With HISS, we obtain for an O-vacancy complex with 2 N in place of 2 neighboring O, near the interface between amorphous La₂O₃ and the amorphous SiO₂ beneath it (a-La₂O₃ side of interface 1, d = 1.8 Å) (remark: one site in one model; a metastable level in HSE06; the glass itself may hold the carrier; involves a charge at which two N have bonded as N2 or its anion; the defect moves or rebonds away from this site; includes a wider rearrangement of the stack; an unsure charge correction; the same calculation in HSE06 missed its lab check) an E_t − E_v (+2/+1), a-La₂O₃ of 4.91 eV.